Zn₄PbS₃Se₂ in #12 was studied in PET-OMAD-S (machine-learned potential), where its bulk modulus equals 56 GPa.

Cd₂Ta₅C₃ in #166 was studied in PET-OMAD-S (machine-learned potential), where its bulk modulus equals 160 GPa.